Calculated properties

At the revPBE level, the (10-10) face of AgAu (space group R-3m) (5.1-Å-thick slab) (remark: doubtful: it includes the strain energy of another functional's geometry) shows an E_surf of 0.63 J/m². According to DFT (r2SCAN), IrTi3Hf4Si8 (space group Pm) has a formation energy from the elements of -0.72 eV/atom. According to PBE+D3(BJ), an atomically thin sheet of NbTaPdS6 (space group Cm) (2L) has an E_vac − EF of 5.57 eV. According to DFT-PBE, a neutral vacant germanium site (site 1 of 3) in SnGe3Si8 (space group P3m1) (36-atom cell, chemical potentials of the pure elements) (remark: doubtful) has an E_f of 3.13 eV. According to DFT-PBEsol, the (11-20) face of MgPbSSe (space group R3m) (8.0-Å-thick slab) has an ionization potential (IP) of 5.08 eV. According to DFT-PBEsol, a (11-20)-cut slab of Al2SrSi2 (film thickness ~8 Å, plane indexed on the ordered lattice) has a computed direct band gap of 0.790 eV. At the DFT-PBE level, a (11-20) film of MgAl (about 9 Å thick ({110} on the underlying cubic axes)) shows an E_vac − EF of 3.55 eV. At the DFT-PBE level, CSi3 (space group P-4m2) shows a mean density of states in a window of roughly ±0.4 eV centred on EF of 0.102 states/eV per atom. At the DFT-PBE level, CdCa2Ge (space group Fmmm) shows a bulk modulus B of 39 GPa. According to DFT-PBE, PtMo (space group P-6m2) (-1% biaxial strain in the (0001) plane) has a mean density of states in a window of roughly ±0.4 eV centred on EF of 0.770 states/eV per atom. According to rev-vdW-DF2, a sheet of ScGe2SbS5 (space group P3m1) (2 layers) (remark: doubtful) has an ionization potential (IP) of 6.69 eV. At the DFT-PBEsol level, a substitutional iron impurity at the nickel site in NiBaS2 (space group P4/nmm) (x_Fe = 25%) (remark: doubtful) shows a cell length a of 4.360 Å, a lattice parameter c of 8.787 Å, an average distance from the dopant site to its 5 nearest neighbors of 2.288 Å and a change in average atomic volume of 0.788 %.